At the vdW-DF-cx level, 1T-tin disulfide (+1% biaxial strain in the (0001) plane) shows a strain-induced change in total energy of 1.888 meV per atom and a ⟨σ∥⟩ (tension positive) of 1.279 GPa.
At the GGA-PBE level, cubic tungsten trioxide (-1% biaxial strain in the (110) plane) shows a strain-induced change in total energy of 4.124 meV per atom and a ⟨σ∥⟩ (tension positive) of -4.480 GPa.